First-principles data

vanadium disilicide (space group P6222), isolated [2-1-10] wire in vacuum, 1.17 nm in diameter,, 39 atoms per unit cell, composition V13Si26; PBEsol on rescaled r2SCAN geometries (remark: this method missed its lab check on elements' work functions; partly reconstructed from the ideal cut); work function 4.33 eV
Ru2Si (space group Pnma), freestanding (100) thin film (t = 0.7 nm), 16 atomic layers, Ru termination top and bottom, bulk-truncated d_12(Ru–Si) = 0.18 Å; r²SCAN (remark: this method missed its lab check on elements' work functions; magnetic here, unlike the bulk, perhaps spuriously); work function 4.55 eV
an adlayer of CH2CHCHCH2 on Ir(100), 1.19 nm² cell; rev-vdW-DF2 (remark: a forced packing, past saturation); φ (coverage 4.2 nm⁻²) 3.97 eV; average Bader charge per adsorbate at a coverage of 4.2 nm⁻² -0.31 e
clean Co(0001) surface after uptake of 9.5 H atoms/nm², 0.63 nm² surface cell; r2SCAN+rVV10 (remark: this method missed its lab check on level shifts); work function 5.04 eV; change in surface work function compared with the surface before modification -0.03 eV
triniobium aluminide (space group Pm-3n), isolated [111] wire in vacuum, 0.63 nm in diameter,, 16 atoms per unit cell, composition Al4Nb12; r²SCAN (remark: this method missed its lab check on elements' work functions; partly reconstructed from the ideal cut; magnetic here, unlike the bulk, perhaps spuriously; counted from a Fermi level inside its gap); work function 3.57 eV
zirconium trialuminide (space group I4/mmm), freestanding (001) thin film (t = 1.94 nm), D0_23 structure, 13-layer slab, both surfaces Al-terminated, cut plane 2.14 Å above the next mixed Al/Zr layer; RPBE on rescaled r2SCAN geometries (remark: this method missed its lab check on elements' work functions); work function 4.12 eV
tantalum disilicide (space group P6222), isolated [2-1-10] wire in vacuum, 0.59 nm in diameter,, 9 atoms per unit cell, composition Ta3Si6; PBEsol on rescaled r2SCAN geometries (remark: this method missed its lab check on elements' work functions; partly reconstructed from the ideal cut); work function 4.40 eV
an adlayer of RuCp on Al/Ru-terminated RuAl(110), 1.01 nm² cell; rev-vdW-DF2 (remark: a forced packing, past saturation); φ (coverage 4.9 nm⁻²) 4.15 eV; average Bader charge per adsorbate at a coverage of 4.9 nm⁻² -0.49 e
zirconium disilicide (space group Cmcm), freestanding (110) thin film (t = 1.19 nm), 20-layer slab, Si-terminated on both sides, outermost Si–Si interlayer spacing 0.37 Å before relaxation; r²SCAN (remark: this method missed its lab check on elements' work functions); work function 5.01 eV
a rearranged form of bare C54-TiSi2(001), after adsorbing 3.8 F per nm², 1.57 nm² cell; r2SCAN+rVV10 (remark: a rebuilt layer, which a real surface needn't reach); work function 5.51 eV; change in surface work function compared with the surface before modification 1.00 eV
titanium (space group P63/mmc), freestanding (10-10) thin film (t = 0.76 nm), 6-atomic-layer slab, Ti-terminated on both sides with an unrelaxed first interlayer spacing of 0.85 Å; RPBE on rescaled r2SCAN geometries (remark: this method missed its lab check on elements' work functions; the relaxation wasn't fully converged); work function 3.70 eV
adlayer of Cp on Al/Cu-terminated η2-CuAl(001) (axes b < c < a), surface cell area 1.48 nm²; rev-vdW-DF2; φ (coverage 0.7 nm⁻²) 3.91 eV; average Bader charge per adsorbate at a coverage of 0.7 nm⁻² -0.72 e; φ (coverage 1.4 nm⁻²) 3.81 eV; average Bader charge per adsorbate at a coverage of 1.4 nm⁻² -0.75 e; φ (coverage 2.0 nm⁻²) 3.86 eV; average Bader charge per adsorbate at a coverage of 2.0 nm⁻² -0.75 e
Al2Sc (space group Fd-3m), free-standing 0.69 nm thick (100) film, 7 atomic layers, both faces Al-terminated; RPBE on rescaled r2SCAN geometries (remark: this method missed its lab check on elements' work functions; the relaxation wasn't fully converged); work function 4.16 eV
bare ZrN(100) following sulfur adsorption, 14.3 × 10¹⁴ cm⁻² S added, 0.84 nm² surface cell; RPBE//r2SCAN+rVV10 (remark: a rebuilt layer, which a real surface needn't reach; its electronic state is in doubt; the slab may be too thin); work function 4.75 eV; change in surface work function compared with the surface before modification 2.62 eV
titanium trialuminide (space group I4/mmm), isolated [110] wire in vacuum, 0.86 nm in diameter,, D0₂₂ structure, 20 atoms per repeat, Al15Ti5; r²SCAN (remark: this method missed its lab check on elements' work functions; magnetic here, unlike the bulk, perhaps spuriously); work function 3.99 eV
adlayer of CuCp on Al/Cu-terminated θ-CuAl2(101), surface cell area 1.41 nm²; rev-vdW-DF2; φ (coverage 0.7 nm⁻²) 4.22 eV; average Bader charge per adsorbate at a coverage of 0.7 nm⁻² -1.33 e; φ (coverage 1.4 nm⁻²) 4.04 eV; average Bader charge per adsorbate at a coverage of 1.4 nm⁻² -1.33 e; φ (coverage 3.6 nm⁻²) 4.38 eV; average Bader charge per adsorbate at a coverage of 3.6 nm⁻² -1.25 e
ditantalum silicide (space group I4/mcm), freestanding (101) thin film (t = 1.17 nm), 18 atomic layers, Ta termination top and bottom, bulk-truncated d_12(Ta–Si) = 0.34 Å; r²SCAN (remark: this method missed its lab check on elements' work functions); work function 3.99 eV
platinum (space group Fm-3m), freestanding (111) thin film (t = 1.13 nm), 5 layers of atoms, upper face decorated with ordered nitrogen adatoms at an areal density of 7.5 nm⁻²; RPBE on rescaled PBEsol geometries (remark: this method missed its lab check on elements' work functions); work function Φ averaged over both faces 5.81 eV
Os2Al3 (space group I4/mmm), free-standing 2.83 nm thick (001) film, 20 atomic layers, both faces Al-terminated and cut 1.26 Å above the next Os layer; RPBE on rescaled r2SCAN geometries (remark: this method missed its lab check on elements' work functions); work function 3.16 eV
W2N (space group I41/amd), free-standing 0.8 nm diameter [100] nanowire, 18 atoms per repeat, as W12N6; r²SCAN (remark: this method missed its lab check on elements' work functions; partly reconstructed from the ideal cut); work function 4.13 eV
ScAl (space group Pm-3m), freestanding (111) thin film (t = 1.07 nm), 11 atomic layers, symmetric Al termination; PBEsol on rescaled r2SCAN geometries (remark: this method missed its lab check on elements' work functions); work function 4.57 eV
Cu3Al (space group Pmmn), isolated [100] wire in vacuum, 0.94 nm in diameter,, with a the shorter of a and b, 24 atoms per period, composition Al6Cu18; r²SCAN (remark: this method missed its lab check on elements' work functions); work function 4.46 eV
titanium monosilicide (space group Pnma), isolated [010] wire in vacuum, 1.36 nm in diameter,, 36 atoms per unit cell, composition Ti18Si18; RPBE on rescaled r2SCAN geometries (remark: this method missed its lab check on elements' work functions); work function 3.83 eV
niobium arsenide (space group I41md), freestanding (001) thin film (t = 2.95 nm), non-symmetric slab, 20 layers of atoms, niobium-terminated upper face decorated with ordered fluorine adatoms at an areal density of 8.3 nm⁻²; RPBE on rescaled r2SCAN geometries (remark: this method missed its lab check on elements' work functions); work function Φ averaged over both faces 5.27 eV